Simulation summary

| Compound | Symmetry | Case | Method | Remark | Density of states within about 0.4 eV of the Fermi level [states/eV per atom] |
|---|---|---|---|---|---|
| Fe | Fm-3m | substitutional copper dopant, 1 out of 27 | LDA | doubtful | 1.580 |
| PtMo<sub>3</sub>Te<sub>2</sub>Se<sub>6</sub> | Pm | - | rVV10 | - | 0.322 |
| YAl2 | I41/amd | - | LDA | doubtful | 0.523 |
| LiPdAl<sub>2</sub> | Fm-3m | manganese substitutional on lithium, 1 out of 8 | r2SCAN | - | 0.237 |
| VTaNbC3 | P3m1 | neutral C interstitial, 24-atom cell | LDA | - | 0.358 |
| TaNbN | P31m | - | PBE | - | 0.390 |
| WN | P63mc | - | optB86b-vdW | - | 0.683 |
| Ge<sub>2</sub>SbGaTe<sub>5</sub> | P3m1 | - | LDA | doubtful: the average over energy may be far from the value at the Fermi level itself, and can even change the other way | 0.349 |